At the r²SCAN level, Mg replacing Pt at the peak of the γ-surface path for a 1/6[11-2] displacement on (111) in platinum (Fm-3m, #225) shows a Bader charge of Mg (on the site nearest the fault plane) of 1.66 e, a distance from Mg to its nearest atom (on the site nearest the fault plane) of 2.747 Å, a Bader charge of Mg (far from the fault) of 1.66 e, a distance from Mg to its nearest atom (far from the fault) of 2.758 Å and a relaxation volume (far from the fault) of -0.6 Å³.

At the r²SCAN level, Mg on Hf's site next to Mg on Hf's site in monoclinic HfO2 (P21/c) (charge -2, atom: Mg with 6 O at 2.05 to 2.32 Å, part of the defect) shows a Bader charge of Mg (ground state) of 1.70 e.

According to r²SCAN, a defect pair of germanium at the aluminum position and magnesium at the aluminum position in sapphire (aluminum(III) oxide) (charge 0, atom: Mg with 6 O at 1.93 to 2.13 Å, part of the defect) has a Bader charge of Mg (ground state) of 1.67 e.

According to r²SCAN, interstitial Mg in Pd2Si (P-62m) has a Bader charge of Mg of 1.59 e, a magnetic moment of Mg of 0 μB, a relaxation volume of 18.6 Å³, a shortest Mg-Pd distance of 2.51 Å and a shortest Mg-Si distance of 2.75 Å.